PET-OMat-S (machine-learned potential) predicts that a neutral Mn vacancy (VMn) in Au7 Mn1 (I4/mmm, tetragonal) (gold-rich, 32 atoms/cell) has an E_f of 0.1 eV. MACE-MPA-0 (machine-learned potential) gives Al1 In4 P1 Sb4(100) surface (Imm2, orthorhombic) (4.4 Å thick film) a surface energy γ of 0.3 J/m2.